crystal  theory  remark  result
Rh self-diffusion along the Σ5 (001) twist grain boundary in fcc Rh  RPBE  the same calculation in r2SCAN missed its lab check  diffusion activation energy along [310], including any defect formation 1.51 eV; diffusion activation energy along [-130], including any defect formation 1.52 eV
Au migration along the Σ9 (221)[1-10] symmetrical tilt grain boundary in fcc Cu  RPBE  the same calculation in r2SCAN missed its lab check  diffusion activation energy along [11-4], including any defect formation 0.91 eV
Mo self-diffusion along the Σ17 (530)[001] symmetric tilt grain boundary in bcc Mo  DFT (r2SCAN)  this method missed its lab check  diffusion activation energy along [001], including any defect formation 2.27 eV; diffusion activation energy along [3-50], including any defect formation 2.54 eV
O diffusion along the (10-13)[1-210] symmetric tilt grain boundary in hcp Ru  RPBE  the same calculation in r2SCAN missed its lab check  diffusion activation energy along [1-210], including any defect formation 0.46 eV; diffusion activation energy along [30-3-2], including any defect formation 1.84 eV; activation energy in the easiest direction minus the bulk value -0.53 eV; Q$_{gb}$,min − Q$_{bulk}$ + E$_{seg}$ -1.49 eV
B diffusing along a symmetric Σ5 (310)[001] tilt boundary in BCC tungsten  DFT (PBEsol)  the same calculation in r2SCAN missed its lab check  diffusion activation energy along [001], including any defect formation 2.80 eV; diffusion activation energy along [1-30], including any defect formation 2.80 eV; activation energy in the easiest direction minus the bulk value 1.20 eV; Q$_{gb}$,min − Q$_{bulk}$ + E$_{seg}$ -3.05 eV
C lattice diffusion in face-centred cubic Ag  DFT (r2SCAN)  this method missed its lab check  Q (formation + migration) 0.85 eV